crystal, symmetry, system, observed, theory, result
SrCa2UN4, "Fmm2, #42", -, -, r²SCAN, density ρ 6.10 g/cm^3; energy above the convex hull of competing phases 35 meV/atom; cohesive energy 5.22 eV per atom
Ag2GeTe3, "Cmc2_1, #36", -, -, r2SCAN+rVV10, density ρ 6.04 g/cm^3; energy above the convex hull of competing phases 19 meV/atom; cohesive energy 3.03 eV per atom
KMgCrF6, R-3m, -, -, r2SCAN+U, density ρ 3.18 g/cm^3
Co3Mo2Br12, P31m, -, -, r2SCAN+U+rVV10, density ρ 4.87 g/cm^3; energy above the convex hull of competing phases 0 meV/atom
Mn2GeO4, "I-4, #82", -, "Mn2GeO4 (δ, Sr2PbO4 type, Pbam): density = 5.69 g/cm³ (powder, X-ray density)", r2SCAN+U, density ρ 4.10 g/cm^3
Hf5Si3, P63/mcm, -, "density = 10.8 g/cm³ (D8_8 hexagonal, calculated from lattice constants)", r²SCAN, density ρ 11.05 g/cm^3; energy above the convex hull of competing phases 38 meV/atom; cohesive energy 6.51 eV per atom; density of states at the Fermi level 0.36 per eV per atom
TlTmTe2, "R-3m, #166", -, "density = 7.58 g/cm³ (α-NaFeO2 type, X-ray density)", GGA-PBE, density ρ 7.56 g/cm^3; energy above the convex hull of competing phases -53 meV/atom
VO2F, "C2, #5", -, -, r2SCAN+rVV10, density ρ 3.53 g/cm^3; energy above the convex hull of competing phases 62 meV/atom; cohesive energy 5.49 eV per atom
ordered Ca3W0.5Mo0.5O6, "R3, #146", -, -, r²SCAN, density ρ 4.45 g/cm^3; energy above the convex hull of competing phases 29 meV/atom; cohesive energy 5.98 eV per atom
K2PtAs2, "Cmcm, #63", nonmagnetic calculation, -, GGA-PBE, density ρ 4.92 g/cm^3; cohesive energy 3.00 eV per atom; density of states at the Fermi level 0.83 per eV per atom
Mn2CrO6, "C2/m, #12", -, -, r²SCAN, density ρ 4.89 g/cm^3; energy above the convex hull of competing phases 25 meV/atom; cohesive energy 5.04 eV per atom
SiAsH, "Pna2_1, #33", -, -, r²SCAN, density ρ 3.53 g/cm^3; cohesive energy 3.19 eV per atom
Li4Co3H12, "Im-3m, #229", -, -, r²SCAN, density ρ 2.82 g/cm^3; cohesive energy 2.76 eV per atom; density of states at the Fermi level 0.04 per eV per atom
V(P2)(SO4), "P4/n, #85", -, -, r2SCAN+U, density ρ 2.37 g/cm^3
Co3Ni, "P6_3/mmc, #194", -, -, r²SCAN, density ρ 9.19 g/cm^3; energy above the convex hull of competing phases 8 meV/atom; cohesive energy 4.72 eV per atom; density of states at the Fermi level 0.57 per eV per atom
Sr3IrN, Cmcm, no spin, -, r²SCAN, density ρ 6.32 g/cm^3; cohesive energy 3.80 eV per atom; density of states at the Fermi level 0.22 per eV per atom